## Ba3MoO6 in #12
PET-OMat-S (machine-learned potential) results
remark: without LO-TO splitting
highest optical phonon frequency at Γ: 710 1/cm

## Ti2VSn in #123
PET-OMat-S (machine-learned potential) results
remark: without LO-TO splitting
highest optical phonon frequency at Γ: 262 1/cm

## In2PSb in C2
PET-OMat-S+D3(BJ) (machine-learned potential) results
remark: without LO-TO splitting
highest optical phonon frequency at Γ: 310 1/cm

## WMoGeSi3 in Cmcm
PBEsol results
remark: without LO-TO splitting
highest optical phonon frequency at Γ: 414 1/cm

## Sc5Se4S in #71
PBEsol results
remark: without LO-TO splitting
highest optical phonon frequency at Γ: 333 1/cm

## Ba2Cu4Zn5 in C2/m
PET-OMat-S (machine-learned potential) results
remark: without LO-TO splitting
highest optical phonon frequency at Γ: 226 1/cm

## IrCo4Al5 in Cmmm
PBEsol results
remark: without LO-TO splitting
highest optical phonon frequency at Γ: 420 1/cm

## pyroxene SrCoGe2O6
PET-OMat-S (machine-learned potential) results
remark: without LO-TO splitting
highest optical phonon frequency at Γ: 771 1/cm